HSE06 ΔSCF on r2SCAN+rVV10 geometries gives an O atom (in C5H8O2; bonded to C, and to Si of the surface; accepting an H bond from O) of reacted acetylacetone (enol) (inserted into a surface Ge-Si bond) on Si0.5Ge0.5(100) surface with OH bound to the Si atom and H to the Ge atom of each dimer, on alternating sides of the row (0.82 nm⁻² coverage) (remark: one random arrangement of the alloy; other products may be lower) an O 1s core-level binding energy (CLBE, from the surface's pre-adsorption vacuum level, aligned to one measured peak) of 536.22 eV.
r2SCAN-D4//ωB97X-D3(BJ) gives the gas-phase oxidative addition RhCl(CO)2 + Si2H6 → Rh(SiH3)2Cl(CO)2 (remark: the same calculation in ωB97M-V missed its lab check on transition metals' reaction enthalpies) a reaction enthalpy ΔHr (298 K) of -123.6 kJ/mol.
transition-state theory on r2SCAN+rVV10 predicts that the reaction HfCp(NMe2)3 → Hf(C5H5)(NMe2)2* + NMe2* (HfCp(NMe2)3 = (cyclopentadienyl)tris(dimethylamido)hafnium) at a full inhibitor layer of 1,2,4-triazole (bound by triazole → C2H2N3* + ½ H2; 5.4 per nm²) on bare Cu(111) (1.48 nm² cell, gas at 10 Pa) (remark: not checked against measurements; a lower path may exist; an unconfirmed saddle; the inhibitors move aside, over an unknown barrier; with estimated vibrations) has a log10 of the frequency factor for reaction of the adsorbed molecule in s⁻¹ at 250 °C of 10.2 and a common logarithm of the forward reaction rate coefficient (per second, from the adsorbed state) at 250 °C of -13.9.
hybrid DFT (HSE06) gives an O_i center in quartz (SiO2) [P3221] (overall spin moment 0 μB when the defect charge is 0, 1 μB when it is -1) (remark: a lower electronic state was found; from an extrapolated curve; such values missed their lab check) a ΔE_rel at q = -1, initial geometry q = 0 of 6.29 eV and a dimensionless Huang–Rhys coupling constant S for the defect relaxing in charge state -1 from its charge 0 geometry of 120.
DFT (r2SCAN) gives a Va_Si center in Si (lowest-energy structure taken separately for each charge) (remark: the spin is unsure) a charge-state transition level (+1/0) referenced to the VBM of 0.03 eV, a pressure coefficient of ε(+1/0) − EV of -77 meV/GPa and a rate of change with pressure of EC − ET for the (+1/0) level of 60 meV/GPa.
DFT (r2SCAN) predicts that YPt2Si [Pnma] (r²SCAN geometry, cell setting with c < b < a) has a specific Sharvin conductance, (111) plane of 0.314 ×10¹⁵ S/m².
ωB97M-V/SMD//B3LYP-D4 with no outer waters predicts that the aqueous conversion of [MoO2(C2H4NO2)(OH)(H2O)] (distorted octahedral, singlet, ligand bound by 1 amine N and 1 carboxyl O) to [MoO2(C2H4NO2)(OH)] (trigonal bipyramidal, singlet, ligand bound by 1 amine N and 1 carboxyl O) (balanced by liquid water; ligand, in any protonation state: glycinate) (remark: not checked against measurements) has a standard Gibbs free energy change at 25 °C of 4.9 kJ/mol.
HSE06 on r2SCAN geometries gives Fe_Ga at an a-type edge threading dislocation in GaN [P63mc] (Burgers vector 1/3⟨11-20⟩, line along [0001], glide plane (1-100), core structure: 5/7 ring, one defect per 10.4 Å of line) (remark: the same calculation in r2SCAN missed its lab check in Si) an Eb to the dislocation, attraction positive, EF − E_VBM = 51% of Eg, q = +1 at the core and 0 in the bulk of 1.05 eV and a dislocation binding energy of the defect with charge +1, positive if attractive of 2.74 eV.
DFT (r2SCAN) gives an O atom (bonded to 1 In, 2 Ga and 1 Zn; 3.07 Å from the defect) at interstitial H (charge -1; as a hydroxyl; nearest metals Zn at 2.5 Å, In at 2.7 Å, In at 2.9 Å, Zn at 3.0 Å and In at 3.4 Å) in underdense amorphous InGaZnO4 of density 5.24 g/cm³ (remark: such values missed their lab check; a learned potential made the glass; the structure isn't a minimum in HSE06; it may ionize in a larger cell; metals trap two of the electrons, and in HSE06 such forms are almost never as stable as charge +1; the sign means little, as η is near 1) an oxygen-17 quadrupolar coupling C_Q of 2.95 MHz and an asymmetry parameter η of the electric field gradient tensor of 0.96.
r2SCAN + Landauer transport predicts that the BCC W(110)/BCC W(110) contact with a cubic (B1) TiN(001) interlayer 4 atomic layers thick (bottom/middle/top, surface cell ratio 15:12:15, ε_max = 2.2%, in-plane rotation of close-packed rows between adjacent crystals 8° (lower interface), 8° (upper interface)) (remark: this method missed its lab check on sharp joins of pure metals; an idealized interface) has a RA product of 2.67 fΩ m², an average reflection probability R of 68.0 % and a G/A (Landauer) of 0.2552 ×10¹⁵ S/m².
r2SCAN+rVV10 gives wurtzite ZnO(0001) hydroxylated with 5.6 bridging OH per nm², after substitution of 0.9 OH per nm² by Br (surface area of 1.08 nm² per cell) (remark: a rebuilt layer, which a real surface needn't reach; the polar slab has an unscreened field) a mean Bader charge of added Br bonded to 2 Zn of -0.66 e and an average Br-Zn distance for added Br with 2 bonded Zn neighbors of 2.635 Å.
ωB97M-V//r2SCAN+rVV10 gives the reaction AlI* + F* + SiI4(g) → AlI2* + SiFI3(g) at a top Al atom (originally bonded to 3 O and 3 F) on (0001) surface of fluorinated α-Al2O3, 15.3 F atoms/nm² (surface area of 1.37 nm² per cell) (remark: not checked against measurements) a ΔE_rxn for the ligand-uptake step of 1.32 eV.
ωB97M-V//ωB97X-D3(BJ) gives the gas-phase dissociation CH2ClBr → CH2Br + Cl (remark: not checked against measurements) a bond dissociation energy at 0 K of 3.40 eV.
r2SCAN+rVV10 gives Sc-doped, O-deficient tetragonal Hf0.5Zr0.5O2 (P42/nmc) with Sc on 6.25% of cation sites and compensating vacancies on 1.56% of O sites (lattice-matched to the polar phase's (111) plane under +3% biaxial strain, own minimum-energy orientation, cation disorder from a single Hf15Zr15Sc2O63 SQS) (remark: not checked against measurements; the tetragonal cell is distorted, and is tetragonal only on average) a ⟨ε∞⟩ of 4.82.
DD-PBE0 on HSE06 geometries gives C_i-As_Si in 4H-SiC (4H polytype, charge 0, spin 1/2, on the hexagonal site of Si, about Cs symmetry, nucleus: As with 4 C at 1.77 to 1.93 Å, part of the defect, 1.77 Å from the atom with the most spin) an eQV_zz/h at the ⁷⁵As nucleus of -102 MHz and a Voronoi atomic spin population ρ of 0.018 electrons.
transition-state theory on r2SCAN+rVV10 predicts that the reaction O-H* + HfCl4 → O-HfCl3* + HCl at a full inhibitor layer of CF3COOH (bound by CF3COOH + OH* → C2O2F3* + H2O; 4.2 per nm²), less one molecule per cell, on amorphous HfO2 surface with an OH density of 6.7 nm⁻² (1.19 nm² periodic slab, gas held at 10 Pa) (remark: not checked against measurements; from a constrained structure, not a true saddle; one patch of a glass that a learned potential made; the products lie above the transition state; with estimated vibrations) has an Arrhenius activation energy Ea with the adsorbed state as initial state, T = 250 °C of 0.70 eV, a log10 of the frequency factor for reaction of the adsorbed molecule in s⁻¹ at 250 °C of 13.1, a common logarithm of the forward reaction rate coefficient (per second, from the adsorbed state) at 250 °C of 6.4 and a log10 of the probability of reaction per gas-surface collision at 250 °C of -5.5.
r2SCAN on r2SCAN+rVV10 geometries predicts that one N2 molecule in hydrogenated amorphous carbon (a-C:H) with 36% H (modelled as C96H54) (at one cell's lowest site, centred 2.86 Å from the nearest atom of the undisturbed glass, closest contact N to H 2.62 Å) (remark: not checked against measurements; the glass is a bond-switching model; for the intact gas, which may also react with the glass) has an insertion energy (from the gas phase, negative when bound) of -0.08 eV.
HSE06 (partly with r2SCAN force constants) + T-matrix and Boltzmann transport gives a Mo_Al center in AlAs (net charge: +1, unpaired electrons: 2, free-carrier scattering omitted) (remark: the same calculation in r2SCAN missed its lab check on dopants that give free carriers; the defect's scattering is probably a little low; leaves out scattering by the defect's spin or reorientation) a lattice thermal conductivity (LTC) with 1 × 10^17 defects/cm^3 at T = 300 K of 99.8 W/(m·K), a kL (300 K, defect conc. 1e18 cm⁻³) of 97.1 W/(m·K), a lattice thermal conductivity at 300 K for a defect concentration of 1 × 10¹⁹ cm⁻³ of 79.6 W/(m·K), a phononic thermal conductivity at 300 K with 1 × 10²⁰ defects per cubic centimeter of 40.2 W/(m·K) and a lattice thermal conductivity at 300 K for a defect concentration of 1 × 10²¹ cm⁻³ of 14.6 W/(m·K).
DFT (r2SCAN) gives an O atom (bonded to 1 In, 2 Ga and 1 Zn; 3.95 Å from the defect) at interstitial H (charge -1; as a hydroxyl; nearest metals Zn at 2.4 Å, In at 2.7 Å, In at 2.8 Å, Ga at 2.8 Å and Ga at 3.0 Å) in amorphous 1:3:2 indium-gallium-zinc oxide (remark: not checked against measurements; a learned potential made the glass; it may ionize in a larger cell; metals trap two of the electrons, and in HSE06 such forms are almost never as stable as charge +1; without the cell's charged background, about 0.2 eV higher per unit of positive charge; with the core hole its sign may differ) an initial-state chemical shift of the O 1s binding energy from its mean in the defect-free film of 0.03 eV and a change in the atom's initial-state O 1s binding energy on introducing the defect of -0.04 eV.
transition-state theory on r2SCAN+rVV10 gives the reaction N-H* + Ti(NMe2)4 → N-Ti(NMe2)3* + HNMe2 (Ti(NMe2)4 = tetrakis(dimethylamido)titanium) at a full inhibitor layer of acetic acid (bound by AcOH + NH2* → C2H3O2* + NH3; 4.3 per nm²) on amorphous Si3N4, surface groups: 4.3 NH2/nm² + 4.3 NH/nm² (1.16 nm² periodic slab, gas held at 10 Pa) (remark: not checked against measurements; its edge-sharing tetrahedra may be unusually reactive; one patch of a glass that a learned potential made; the slab has a lower form; with estimated vibrations) a log10 of the site-normalised net rate (s⁻¹) at 150 °C, parallel reactions not considered of -11.9, a log10 of the site-normalised net rate (s⁻¹) at 250 °C, parallel reactions not considered of -10.5 and a log10 of the site-normalised net rate (s⁻¹) at 350 °C, parallel reactions not considered of -9.6.
LAK on r2SCAN geometries predicts that an O atom (bonded to 3 Ga; 2.73 Å from the defect) at interstitial H (charge -1; as a hydroxyl; nearest metals In at 2.6 Å, Ga at 2.6 Å, In at 2.6 Å, Ga at 2.9 Å and Ga at 3.3 Å) in amorphous 1:2:1 indium-gallium-zinc oxide (remark: such values missed their lab check; a learned potential made the glass; metals trap two of the electrons, and in HSE06 such forms are almost never as stable as charge +1; includes a lasting rearrangement of the glass) has an oxygen-17 quadrupolar coupling C_Q of 5.46 MHz.
rev-vdW-DF2 gives the reaction RuF5* + Si* → RuF4* + SiF* on Ru/Si-terminated CsCl-type RuSi(110) (remark: the barrier may be too low, as DFT didn't follow the whole path) a d(Ru–F) at the transition state for the bond being cleaved of 2.05 Å, a fluorine-silicon distance in the activated complex (bond being formed) of 2.70 Å, a TS imaginary mode frequency with a frozen slab (absolute value) of 96 cm-1, a net Bader charge on the adsorbate in the activated complex of -1.60 e and a zero-point vibrational energy correction to the forward reaction barrier of 0.05 eV.
r2SCAN+rVV10//rev-vdW-DF2 gives CH3NCCH2* → CH2CNCH2* + H* on the Si-terminated NiSi2(111) surface (remark: the same calculation in rev-vdW-DF2 missed its lab check) an energy barrier for the surface reaction from the adsorbed initial state of 1.17 eV and a transition-state energy relative to the gas-phase reactant of -1.19 eV.
RPBE//rev-vdW-DF2 predicts that the reaction COOH* → CO2* + H* on Si-terminated TaSi2(10-12) has an energy barrier for the surface reaction from the adsorbed initial state of 0.76 eV.
ωB97M-V//ωB97X-D3(BJ) gives the gas-phase dissociation WOCl4(OMe2)⁻ → WCl4(OMe2)⁻ + O (remark: not checked against measurements) a ΔE of dissociation at 0 K of 7.16 eV.
optB88-vdW//rev-vdW-DF2 predicts that the reaction CH2NH2* → CHNH2* + H* on Si-terminated TiSi(210) (axes b < c < a) (remark: not checked against measurements) has a ΔE_rxn (species adsorbed separately) of -0.12 eV.
ωB97X-D3(BJ) gives gaseous Ir(MeCp)(C4H6)⁺ (doublet, cation of: (butadiene)(methylcyclopentadienyl)iridium) an Ir Hirshfeld charge of 0.29 e, a MeCp Hirshfeld charge of 0.41 e, a Hirshfeld charge on the butadiene ligand of 0.30 e, a Hirshfeld atomic spin population of iridium of 0.52, a Hirshfeld spin population on the MeCp ligand of 0.21 and a Hirshfeld spin population on the butadiene ligand of 0.27.
rev-vdW-DF2 predicts that adsorbed SiF3N(CH3)2 on the Si termination of C49-TiSi2(021) (indexed with a < c < b) has a ZPE change on adsorption of 0.02 eV, a total net Bader charge summed over the adsorbate atoms of -0.01 e, a Δφ on adsorption at 1.36 nm² per adsorbate of -0.33 eV and an ω_max of the adsorbate (harmonic) of 3023 cm-1.
DFT (r2SCAN) predicts that a Mn_Ga center in α-Ga2O3 has a local magnetic moment on the Mn atom in charge state +2, within its PAW sphere of 2.50 μB, a local magnetic moment on the Mn atom in charge state +1, within its PAW sphere of 2.84 μB, a local magnetic moment on the Mn atom in charge state 0, within its PAW sphere of 3.70 μB and a local magnetic moment on the Mn atom in charge state -1, within its PAW sphere of 4.49 μB.
dielectric-dependent range-separated hybrid r2SCAN predicts that a same-plane selenium divacancy in freestanding single-layer GeSe with the puckered structure (remark: the same atoms are lower as another defect; such values missed their lab check) has a charge-state transition level (+1/0) referenced to the VBM of 0.48 eV, a charge-state transition level (+1/0) under the CBM of 2.18 eV, a (+1/0) charge transition level relative to the vacuum level of -5.04 eV, a charge-state transition level (0/-1) referenced to the VBM of 1.81 eV, a charge-state transition level (0/-1) under the CBM of 0.85 eV and a (0/-1) charge transition level relative to the vacuum level of -3.71 eV.
binary-encounter-Bethe (BEB) theory on Hartree-Fock orbitals with an ωB97M-V threshold predicts that gaseous Hf(NEtMe)4 (name: tetrakis(ethylmethylamido)hafnium (TEMAH)) (remark: not checked against measurements; Hartree-Fock's electronic state may differ from DFT's) has a total electron impact ionisation cross-section at 50 eV of 43.0 Å², a total electron impact ionisation cross-section at 70 eV of 45.8 Å², a total electron impact ionisation cross-section at 100 eV of 44.8 Å², a total electron impact ionisation cross-section at 200 eV of 35.7 Å², a total electron impact ionisation cross-section at 500 eV of 21.0 Å² and a total electron impact ionisation cross-section at 1000 eV of 12.7 Å².
DFT (LDA) predicts that polar o-ZrO2 with 12.5% of the cations replaced by B and 3.12% of the O sites left vacant as compensation (σ = 0, Zr28B4O62 SQS (one configuration), monodomain, direction 1 = longest axis, direction 3 = +P defined from the fluorite structure) (remark: not checked against measurements; the polar phase is strongly distorted) has an e33 of -0.70 C m⁻², an e31 of -0.29 C m⁻², an e32 of -0.43 C m⁻², an e15 of -0.04 C m⁻² and an e24 of 0.53 C m⁻².